interstitial Si near the interface of SiO2 on Si(001) (model 3), 5.4 Å into the Si from interface 1, bonded to 4 Si at charge +2, bonded to 4 Si at charge -1 by r2SCAN (remark: one site in one model; the defect moves or rebonds away from this site; its depth differs with its charge; the same calculation in HSE06 missed its lab check) => transition level above valence band of Si (+2/0) 0.35 eV
O-vacancy–N complex near the interface of HfO$_2$ on SiO$_2$ on Si(001), 0.1 Å into the amorphous SiO2 from interface 1, the upper (001) face of Si against SiO2 by TASK (remark: one site in one model; the same calculation in HSE06 missed its lab check) => transition level above valence band of Si (+1/0) 0.08 eV